First-principles data

Compound & Space group & Method & Remark & E$_{mix}$ (ref. K$_{3}$YNb$_{2}$O$_{8}$ and Cs$_{3}$YNb$_{2}$O$_{8}$, both P$\bar{3}$m1) [meV/atom] \\
\hline
Cs2 K1 Nb2 O8 Y1 & P3m1, #156 & HSE06 & doubtful: it includes the strain energy of another functional's geometry & 0.018 \\